Compound; Symmetry; Method; Volumetric mass density [g/cm^3]; Average nearest-neighbor distance ⟨d_NN⟩ [angstrom]; Lattice parameter along the a axis [angstrom]; c-axis lattice parameter [angstrom]; Mean distance d_avg of the 4 nearest atoms from the Zn site [angstrom]
ordered Zn0.5Hg0.5S; R3m; DFT (r2SCAN); 6.050; 2.387; 3.977; 19.85; 2.377